According to transition-state theory on rev-vdW-DF2//r²SCAN+rVV10, bis(ethylcyclopentadienyl)ruthenium adsorbed on a full inhibitor layer of butylamine (bound by BuNH2 → C4H10N* + ½ H2; 5.6 per nm²), less one molecule per cell, on bare (100) face of TiN (1.78 nm² supercell) (remark: not checked against measurements; with estimated vibrations) has an Arrhenius activation energy Ea,des for desorption of the intact molecule, T = 250 °C of 0.67 eV, a log10 of the rate coefficient for molecular desorption in s⁻¹ at 150 °C of 10.3, a log10 of the rate coefficient for molecular desorption in s⁻¹ at 250 °C of 11.8 and a log10 of the rate coefficient for molecular desorption in s⁻¹ at 350 °C of 12.8.

At the transition-state theory on optB88-vdW//r²SCAN+rVV10 level, MoF6 adsorbed on bare cubic TaN(100), distorted (1.54 nm² supercell) (remark: not checked against measurements; a structure isn't fully relaxed; its electronic state is in doubt; the ideal slab's distortion is peculiar to this cell) shows an Arrhenius activation energy Ea,des for desorption of the intact molecule, T = 250 °C of 5.01 eV, a log10 of the rate coefficient for molecular desorption in s⁻¹ at 150 °C of -41.3, a log10 of the rate coefficient for molecular desorption in s⁻¹ at 250 °C of -29.9, a log10 of the rate coefficient for molecular desorption in s⁻¹ at 350 °C of -22.1 and a log10 of the rate coefficient for molecular desorption in s⁻¹ at 450 °C of -16.6.

According to transition-state theory on optB88-vdW//r²SCAN+rVV10, methoxo(methyl)bis(methylcyclopentadienyl)hafnium adsorbed on a full inhibitor layer of butylphosphonic acid (bound by BuPO3H2 → PC4H10O3* + ½ H2; 5.7 per nm²), less one molecule per cell, on clean Ru(0001) surface (1.57 nm² supercell) (remark: not checked against measurements; the reference layer relaxed to a lower form; with estimated vibrations) has an Arrhenius activation energy Ea,des for desorption of the intact molecule, T = 250 °C of 0.97 eV, a log10 of the rate coefficient for molecular desorption in s⁻¹ at 150 °C of 7.1, a log10 of the rate coefficient for molecular desorption in s⁻¹ at 250 °C of 9.4 and a log10 of the rate coefficient for molecular desorption in s⁻¹ at 350 °C of 10.9.

At the transition-state theory on ωB97M-V//r²SCAN+rVV10 level, butanethiol adsorbed on amorphous Ta2O5 with 4.7 OH per nm² (1.27 nm² cell) (remark: not checked against measurements; one patch of a glass that a learned potential made; the slab has a lower form) shows an Arrhenius activation energy Ea,des for desorption of the intact molecule, T = 250 °C of 1.19 eV, a log10 of the rate coefficient for molecular desorption in s⁻¹ at 150 °C of 4.0, a log10 of the rate coefficient for molecular desorption in s⁻¹ at 250 °C of 6.7, a log10 of the rate coefficient for molecular desorption in s⁻¹ at 350 °C of 8.5 and a log10 of the rate coefficient for molecular desorption in s⁻¹ at 450 °C of 9.8.

At the transition-state theory on optB88-vdW//r²SCAN+rVV10 level, tetrakis(dimethylamido)hafnium adsorbed on a full inhibitor layer of (dimethylamino)trimethylsilane (bound by SiMe3(NMe2) + H* → SiC3H9* + C2H7N; 2.7 per nm²), less one molecule per cell, on amorphous WO3 with 4.1 OH per nm² (a model of tungsten's native oxide) (1.46 nm² cell) (remark: not checked against measurements; one patch of a glass that a learned potential made; with estimated vibrations) shows an Arrhenius activation energy Ea,des for desorption of the intact molecule, T = 250 °C of 0.92 eV, a log10 of the rate coefficient for molecular desorption in s⁻¹ at 150 °C of 8.1, a log10 of the rate coefficient for molecular desorption in s⁻¹ at 250 °C of 10.2 and a log10 of the rate coefficient for molecular desorption in s⁻¹ at 350 °C of 11.6.

At the transition-state theory on optB88-vdW//r²SCAN+rVV10 level, bis(cyclopentadienyl)dimethylhafnium adsorbed on a full inhibitor layer of trimethoxy(propyl)silane (bound by Si(nPr)(OMe)3 → SiC5H13O2* + CH2O* + ½ H2; 2.0 per nm²), less one molecule per cell, on clean W(110) surface (1.48 nm² supercell) (remark: not checked against measurements; the reference layer relaxed to a lower form; with estimated vibrations) shows an Arrhenius activation energy Ea,des for desorption of the intact molecule, T = 250 °C of 1.76 eV, a log10 of the rate coefficient for molecular desorption in s⁻¹ at 150 °C of -0.1, a log10 of the rate coefficient for molecular desorption in s⁻¹ at 250 °C of 4.0 and a log10 of the rate coefficient for molecular desorption in s⁻¹ at 350 °C of 6.7.

At the transition-state theory on ωB97M-V//r²SCAN+rVV10 level, (dimethylamino)trimethylsilane adsorbed on amorphous Si₃N₄ with 4.3×10¹⁴ cm⁻² NH₂ and 4.3×10¹⁴ cm⁻² NH (1.16 nm² supercell) (remark: not checked against measurements; one patch of a glass that a learned potential made; the slab has a lower form) shows an Arrhenius activation energy Ea,des for desorption of the intact molecule, T = 250 °C of 0.67 eV, a log10 of the rate coefficient for molecular desorption in s⁻¹ at 150 °C of 9.7, a log10 of the rate coefficient for molecular desorption in s⁻¹ at 250 °C of 11.3, a log10 of the rate coefficient for molecular desorption in s⁻¹ at 350 °C of 12.3 and a log10 of the rate coefficient for molecular desorption in s⁻¹ at 450 °C of 13.0.

According to transition-state theory on r²SCAN+rVV10, (diisopropylamino)silane adsorbed on amorphous SiO₂ with 4.1×10¹⁴ OH/cm² (1.45 nm² supercell) (remark: not checked against measurements; one patch of a glass that a learned potential made; the reference surface relaxed to a lower form; the slab has a lower form) has an Arrhenius activation energy Ea,des for desorption of the intact molecule, T = 250 °C of 1.01 eV, a log10 of the pre-exponential factor for molecular desorption in s⁻¹ at 250 °C of 19.4, a log10 of the rate coefficient for molecular desorption in s⁻¹ at 150 °C of 7.3, a log10 of the rate coefficient for molecular desorption in s⁻¹ at 250 °C of 9.7, a log10 of the rate coefficient for molecular desorption in s⁻¹ at 350 °C of 11.2 and a log10 of the rate coefficient for molecular desorption in s⁻¹ at 450 °C of 12.3.

At the transition-state theory on r²SCAN+rVV10 level, MoF6 adsorbed on a full inhibitor layer of butylphosphonic acid (bound by BuPO3H2 + OH* → PC4H10O3* + H2O; 5.4 per nm²), less one molecule per cell, on amorphous Al₂O₃ with 7.2×10¹⁴ OH/cm² (1.11 nm² supercell) (remark: not checked against measurements; one patch of a glass that a learned potential made; the reference layer relaxed to a lower form; the slab has a lower form; with estimated vibrations) shows an Arrhenius activation energy Ea,des for desorption of the intact molecule, T = 400 °C of 0.83 eV, a log10 of the pre-exponential factor for molecular desorption in s⁻¹ at 400 °C of 15.3, a log10 of the rate coefficient for molecular desorption in s⁻¹ at 250 °C of 7.3, a log10 of the rate coefficient for molecular desorption in s⁻¹ at 400 °C of 9.1 and a log10 of the rate coefficient for molecular desorption in s⁻¹ at 550 °C of 10.2.

According to transition-state theory on rev-vdW-DF2//r²SCAN+rVV10, HfCl4 adsorbed on a full inhibitor layer of butylphosphonic acid (bound by BuPO3H2 + H* → PC4H10O3* + H2; 5.1 per nm²) on dimerized Si(100)-(2×1) surface saturated with one H atom per dimer atom (1.18 nm² supercell) (remark: not checked against measurements; with estimated vibrations) has an Arrhenius activation energy Ea,des for desorption of the intact molecule, T = 250 °C of 0.36 eV, a log10 of the rate coefficient for molecular desorption in s⁻¹ at 150 °C of 12.1 and a log10 of the rate coefficient for molecular desorption in s⁻¹ at 250 °C of 13.0.

At the transition-state theory on ωB97M-V//r²SCAN+rVV10 level, HfCl4 adsorbed on a full inhibitor layer of bis(dimethylamino)dimethylsilane (bound by SiMe2(NMe2)2 + H* → SiC4H12N* + C2H7N; 2.3 per nm²), less one molecule per cell, on hydroxylated (1̄11) surface of monoclinic ZrO₂, with 4.5 bridging OH groups per nm² (1.33 nm² supercell) (remark: not checked against measurements; with estimated vibrations) shows an Arrhenius activation energy Ea,des for desorption of the intact molecule, T = 250 °C of 3.46 eV, a log10 of the rate coefficient for molecular desorption in s⁻¹ at 150 °C of -24.0, a log10 of the rate coefficient for molecular desorption in s⁻¹ at 250 °C of -16.1 and a log10 of the rate coefficient for molecular desorption in s⁻¹ at 350 °C of -10.7.

According to transition-state theory on HSE06-D3(BJ)//r²SCAN+rVV10, dichlorobis(cyclopentadienyl)hafnium adsorbed on a full inhibitor layer of acetylacetone (enol) (bound by Hacac + OH* → C5H7O2* + H2O; 3.3 per nm²), less one molecule per cell, on amorphous HfO2 with 6.7 OH per nm² (1.19 nm² cell) (remark: not checked against measurements; one patch of a glass that a learned potential made; with estimated vibrations) has an Arrhenius activation energy Ea,des for desorption of the intact molecule, T = 250 °C of 0.65 eV, a log10 of the rate coefficient for molecular desorption in s⁻¹ at 150 °C of 9.9, a log10 of the rate coefficient for molecular desorption in s⁻¹ at 250 °C of 11.4 and a log10 of the rate coefficient for molecular desorption in s⁻¹ at 350 °C of 12.4.

According to transition-state theory on r²SCAN+rVV10, MoOCl4 adsorbed on clean Cu(100) surface (1.01 nm² supercell) (remark: a structure isn't fully relaxed) has an Arrhenius activation energy Ea,des for desorption of the intact molecule, T = 250 °C of 3.55 eV, a log10 of the pre-exponential factor for molecular desorption in s⁻¹ at 250 °C of 17.4, a log10 of the rate coefficient for molecular desorption in s⁻¹ at 150 °C of -24.9, a log10 of the rate coefficient for molecular desorption in s⁻¹ at 250 °C of -16.8, a log10 of the rate coefficient for molecular desorption in s⁻¹ at 350 °C of -11.3 and a log10 of the rate coefficient for molecular desorption in s⁻¹ at 450 °C of -7.4.

According to transition-state theory on rev-vdW-DF2//r²SCAN+rVV10, tetrakis(dimethylamido)molybdenum adsorbed on a full inhibitor layer of (dimethylamino)trimethylsilane (bound by SiMe3(NMe2) → SiC5H14N* + ½ H2; 2.0 per nm²), less one molecule per cell, on clean Mo(110) surface (1.54 nm² supercell) (remark: not checked against measurements; with estimated vibrations) has an Arrhenius activation energy Ea,des for desorption of the intact molecule, T = 250 °C of 2.72 eV, a log10 of the rate coefficient for molecular desorption in s⁻¹ at 150 °C of -10.1, a log10 of the rate coefficient for molecular desorption in s⁻¹ at 250 °C of -3.9 and a log10 of the rate coefficient for molecular desorption in s⁻¹ at 350 °C of 0.3.